Computed values

Calculations on orthorhombic CuFePd2 (#69) with PBEsol+SOC yield a density of states N(E) averaged over approximately EF ± 0.4 eV of 0.628 states/eV per atom, a maximum site-projected spin moment of 3.170 Bohr magnetons and a maximum magnitude of the site-projected orbital moment of 0.085 Bohr magnetons.

Calculations on monoclinic F8In2Ta (#12) with rVV10 yield an average volume per atom of 16.4 Å³/atom.

With HSE06, we obtain for monoclinic AuBaLaTe3 (#11) a calculated bandgap energy of 0.98 eV.

With rigid-ion Morse (force field), we obtain for orthorhombic Ca3O4Zn (#65) an incompressibility of 126 GPa.

Calculations on rhombohedral BiCdSbTe (#160) with PBEsol yield an average volume per atom of 38.2 Å³/atom.

With PET-OMat-S (machine-learned potential), we obtain for rhombohedral F6HgPd (#148) an average volume per atom of 15.0 Å³/atom.

With HSE06, we obtain for orthorhombic Co2LaLuSi2 (#74) an average volume per atom of 18.5 Å³/atom.

With HSE06, we obtain for tetragonal Al4Nb3Ti3W2 (#139) an E_f of -0.27 eV/atom.

Calculations on TiPt2S3Se3 (P3m1) (-1.5% biaxial strain in the (0001) plane) with rVV10 yield a lowest Γ-point phonon frequency excluding acoustic modes (imaginary reported as negative) of 20.38 cm⁻¹.

With SCAN, we obtain for delta′-niobium nitride (#194) a density of states N(E) averaged over approximately EF ± 0.2 eV of 0.194 states/eV per atom and a mean Fermi speed of 4.369 10⁵ m/s.

Calculations on rhombohedral ordered Mg0.4Hg0.2Zn0.4Te (#160) (pressure: 2 GPa) with HSE06 (remark: without LO-TO splitting) yield a highest optical phonon frequency at Γ of 299 cm⁻¹.

Calculations on tetragonal Al2MgTe4 (#125) with r²SCAN yield a D_calc of 4.606 g/cc, an average nearest-neighbor distance of 2.721 Å, a cell length a of 7.938 Å, a unit-cell edge length c of 6.735 Å and an average distance from the Mg site to its 8 nearest neighbors of 3.344 Å.

Calculations on tetragonal ordered Ba0.8Sr0.2O (#87) (+3.38% shear deformation between [110] and [001]) with PBEsol yield a strain energy of 2.595 meV/atom and a shear stress of 1.239 GPa.

With BEEF-vdW, we obtain for trigonal MgS2Sn (#156) an E_f of -0.96 eV/atom.

With r²SCAN, we obtain for monoclinic C3SSe2Y6 (#12) (+0.5% equibiaxial strain in (001)) a cell length a of 6.536 Å, a b-axis lattice constant of 11.32 Å, a unit-cell edge length c of 6.834 Å, a D_calc of 5.263 g/cc, an average nearest-neighbor distance of 2.626 Å and a minimum first-shell distance around Se of 2.903 Å.

With PBEsol, we obtain for monoclinic Al2CoNi3 (#10) an average volume per atom of 11.2 Å³/atom.

With r²SCAN, we obtain for In5PAs4 (R3m) a calculated bandgap energy of 0.22 eV.

With PBEsol, we obtain for triclinic Br2HgI2Na2 (#1) (lattice fixed to that of Ag2HgBr2I2) (remark: without LO-TO splitting) a highest optical phonon frequency at Γ of 204 cm⁻¹.

Calculations on monoclinic Ba2Li2S5Zr (#12) (under biaxial strain of +1% in the (001) plane, other dimensions fixed) with HSE06 yield a calculated minimum direct band gap of 2.238 eV.

With HSE06, we obtain for trigonal H6IrNaSn (#156) (lattice fixed to that of NaPbIrH6) a calculated bandgap energy of 2.21 eV.

With LDA, we obtain for triclinic AsGaSe3Te (#1) a calculated bandgap energy of 0.81 eV.

With r²SCAN, we obtain for tetragonal Au2Ti5W (#115) an average volume per atom of 16.2 Å³/atom.

With PET-OMat-S (machine-learned potential), we obtain for tetragonal Mg2O3Zn (#129) (under uniaxial strain of +3% in the [100] direction, other dimensions fixed) a strain energy of 7.654 meV/atom and a tension-positive uniaxial stress of 8.131 GPa.

With HSE06, we obtain for orthorhombic CuIrVW (#47) an incompressibility of 275 GPa.

Calculations on CdAl2GeN4 (I-42m) with PBEsol (remark: doubtful: two programs disagree under PBEsol) yield a c-axis phonon thermal conductivity κph at T = 300 K of 46.45 W/(m·K).

Calculations on trigonal CdMg3O6Zn2 (#156) with PBEsol yield a cell length a of 3.303 Å, a unit-cell edge length c of 15.88 Å, a D_calc of 4.562 g/cc and an average nearest-neighbor distance of 1.988 Å.

With r²SCAN, we obtain for trigonal Ag2PbS2 (#164) an E_f of -0.33 eV/atom.

Calculations on tetragonal Al3Cu4Hf (#123) (lattice fixed to that of HfIr4Al3) with PBEsol yield a density of states N(E) averaged over approximately EF ± 0.2 eV of 0.308 states/eV per atom.

With PBEsol, we obtain for hexagonal AgSiY (#186) (lattice fixed to that of YAgGe) an average nearest-neighbor distance of 2.733 Å and an average distance from the Si site to its 10 nearest neighbors of 2.972 Å.

Calculations on HfZr2Se5S (Cm) with evGW0@PBEsol yield a calculated bandgap energy of 1.22 eV.

With LDA, we obtain for orthorhombic BaZn (#63) a density of states N(E) averaged over approximately EF ± 0.4 eV of 0.929 states/eV per atom.

Calculations on tetragonal NNiSr2Zn (#123) with MACE-MPA-0 (machine-learned potential) yield an average volume per atom of 21.6 Å³/atom.